DFT results

Calculations on GaRh3O6 (R3, no. 146) (temperature: 300) with DFT-r2SCAN yield a lattice thermal conductivity along the most conductive direction at room temperature (BTE, r2SCAN) of 32.32 W m⁻¹ K⁻¹, a direction-averaged phonon thermal conductivity of the isotopically pure crystal at room temperature from the Boltzmann transport equation with r2SCAN of 31.21 W m⁻¹ K⁻¹, a proportion of heat-carrying phonon scattering due to four-phonon interactions in an r2SCAN BTE calculation at room temperature of 3 % and a Λ50 at room temperature (phonon BTE, r2SCAN) of 143.8 nm.

With r2SCAN+rVV10, we obtain for Tb4CdO4Cl6 (P-3m1) (temperature: 300) a lattice thermal conductivity along the most conductive direction at room temperature (BTE, r2SCAN) of 12.50 W m⁻¹ K⁻¹, a direction-averaged phonon thermal conductivity of the isotopically pure crystal at room temperature from the Boltzmann transport equation with r2SCAN of 8.62 W m⁻¹ K⁻¹, a proportion of heat-carrying phonon scattering due to four-phonon interactions in an r2SCAN BTE calculation at room temperature of 5 % and a Λ50 at room temperature (phonon BTE, r2SCAN) of 36.0 nm.

With DFT-r2SCAN, we obtain for RhAsS (Pca2_1, no. 29) (temperature: 300) a lattice thermal conductivity along the most conductive direction at room temperature (BTE, r2SCAN) of 31.25 W m⁻¹ K⁻¹, a smallest principal value of the lattice thermal conductivity tensor at room temperature from the Boltzmann transport equation with r²SCAN of 25.76 W m⁻¹ K⁻¹, an anisotropy factor κ_lat(max)/κ_lat(min) at room temperature from the BTE with the r2SCAN meta-GGA of 1.21, a direction-averaged phonon thermal conductivity of the isotopically pure crystal at room temperature from the Boltzmann transport equation with r2SCAN of 28.52 W m⁻¹ K⁻¹, a ⟨Γ/ω⟩ (phonon BTE, r2SCAN, 300 K) of 0.2 % and a fraction of the phonon thermal conductivity carried by interband tunneling at room temperature (r2SCAN BTE) of 0.0 %.

With r2SCAN+rVV10, we obtain for Rb2Li2TiTe4 (P42/mcm) (temperature: 300) a lattice thermal conductivity along the most conductive direction at room temperature (BTE, r2SCAN) of 0.58 W m⁻¹ K⁻¹, a smallest principal value of the lattice thermal conductivity tensor at room temperature from the Boltzmann transport equation with r²SCAN of 0.45 W m⁻¹ K⁻¹, an anisotropy factor κ_lat(max)/κ_lat(min) at room temperature from the BTE with the r2SCAN meta-GGA of 1.28, a direction-averaged phonon thermal conductivity of the isotopically pure crystal at room temperature from the Boltzmann transport equation with r2SCAN of 0.55 W m⁻¹ K⁻¹, a mean phonon Γ/ω (r2SCAN+vdW, 300 K) of 3.3 % and a wave-like tunneling fraction of the lattice thermal conductivity at room temperature from r2SCAN with van der Waals corrections of 15 %.

Calculations on CaGaAlAs2 (P6_3mc, no. 186) (temperature: 300, grain: 50) with r2SCAN+rVV10 yield a lattice thermal conductivity along the most conductive direction at room temperature (BTE, r2SCAN) of 9.82 W m⁻¹ K⁻¹, a direction-averaged phonon thermal conductivity of the isotopically pure crystal at room temperature from the Boltzmann transport equation with r2SCAN of 8.37 W m⁻¹ K⁻¹, a proportion of heat-carrying phonon scattering due to four-phonon interactions in an r2SCAN BTE calculation at room temperature of 7 %, a Λ50 at room temperature (phonon BTE, r2SCAN) of 37.0 nm and a lattice thermal conductivity relative to bulk for a grain size of 50 nm at room temperature (dispersion-corrected r2SCAN) of 53 %.

Calculations on Zn3WN4 (I-42m, no. 121) (temperature: 300) with DFT-r2SCAN yield a lattice thermal conductivity along the most conductive direction at room temperature (BTE, r2SCAN) of 43.12 W m⁻¹ K⁻¹, a direction-averaged phonon thermal conductivity of the isotopically pure crystal at room temperature from the Boltzmann transport equation with r2SCAN of 47.91 W m⁻¹ K⁻¹, a proportion of heat-carrying phonon scattering due to four-phonon interactions in an r2SCAN BTE calculation at room temperature of 9 % and a Λ50 at room temperature (phonon BTE, r2SCAN) of 174.2 nm.

Calculations on Tm2S3 (P2_1/m, no. 11) with DFT-r2SCAN yield a lattice thermal conductivity along the most conductive direction at room temperature (BTE, r2SCAN) of 4.01 W m⁻¹ K⁻¹, a Λ50 at room temperature (phonon BTE, r2SCAN) of 25.5 nm, a direction-averaged phonon thermal conductivity of the isotopically pure crystal at room temperature from the Boltzmann transport equation with r2SCAN of 2.84 W m⁻¹ K⁻¹ and a proportion of heat-carrying phonon scattering due to four-phonon interactions in an r2SCAN BTE calculation at room temperature of 6 %.

With DFT-r2SCAN, we obtain for Li2BaSiS4 (I-42m, no. 121) (temperature: 300) a lattice thermal conductivity along the most conductive direction at room temperature (BTE, r2SCAN) of 3.26 W m⁻¹ K⁻¹, a direction-averaged phonon thermal conductivity of the isotopically pure crystal at room temperature from the Boltzmann transport equation with r2SCAN of 3.20 W m⁻¹ K⁻¹, a proportion of heat-carrying phonon scattering due to four-phonon interactions in an r2SCAN BTE calculation at room temperature of 7 % and a Λ50 at room temperature (phonon BTE, r2SCAN) of 32.0 nm.

Calculations on CsGaOBr2 (Pbcm, no. 57) (temperature: 300) with DFT-r2SCAN yield a lattice thermal conductivity along the most conductive direction at room temperature (BTE, r2SCAN) of 1.38 W m⁻¹ K⁻¹, a direction-averaged phonon thermal conductivity of the isotopically pure crystal at room temperature from the Boltzmann transport equation with r2SCAN of 0.75 W m⁻¹ K⁻¹, a proportion of heat-carrying phonon scattering due to four-phonon interactions in an r2SCAN BTE calculation at room temperature of 17 % and a Λ50 at room temperature (phonon BTE, r2SCAN) of 3.9 nm.

With DFT-r2SCAN, we obtain for LaAcO3 (P3m1, no. 156) (temperature: 300) a lattice thermal conductivity along the most conductive direction at room temperature (BTE, r2SCAN) of 3.69 W m⁻¹ K⁻¹, a smallest principal value of the lattice thermal conductivity tensor at room temperature from the Boltzmann transport equation with r²SCAN of 3.49 W m⁻¹ K⁻¹, an anisotropy factor κ_lat(max)/κ_lat(min) at room temperature from the BTE with the r2SCAN meta-GGA of 1.06, a direction-averaged phonon thermal conductivity of the isotopically pure crystal at room temperature from the Boltzmann transport equation with r2SCAN of 3.62 W m⁻¹ K⁻¹, a ⟨Γ/ω⟩ (phonon BTE, r2SCAN, 300 K) of 3.7 % and a fraction of the phonon thermal conductivity carried by interband tunneling at room temperature (r2SCAN BTE) of 6 %.

Calculations on BaZn2N2 (P-3m1, no. 164) (temperature: 300) with DFT-r2SCAN yield a lattice thermal conductivity along the most conductive direction at room temperature (BTE, r2SCAN) of 3.85 W m⁻¹ K⁻¹, a direction-averaged phonon thermal conductivity of the isotopically pure crystal at room temperature from the Boltzmann transport equation with r2SCAN of 3.81 W m⁻¹ K⁻¹, a proportion of heat-carrying phonon scattering due to four-phonon interactions in an r2SCAN BTE calculation at room temperature of 8 % and a Λ50 at room temperature (phonon BTE, r2SCAN) of 29.9 nm.

Calculations on Na2BaSnS4 (I-42d, no. 122) (temperature: 300) with DFT-r2SCAN yield a lattice thermal conductivity along the most conductive direction at room temperature (BTE, r2SCAN) of 1.07 W m⁻¹ K⁻¹, a smallest principal value of the lattice thermal conductivity tensor at room temperature from the Boltzmann transport equation with r²SCAN of 0.82 W m⁻¹ K⁻¹, an anisotropy factor κ_lat(max)/κ_lat(min) at room temperature from the BTE with the r2SCAN meta-GGA of 1.32, a direction-averaged phonon thermal conductivity of the isotopically pure crystal at room temperature from the Boltzmann transport equation with r2SCAN of 0.91 W m⁻¹ K⁻¹, an average frequency-normalised phonon broadening at room temperature at the r2SCAN level of 5.1 % and a r2SCAN coherence fraction κC/(κP + κC) at room temperature of 24 %.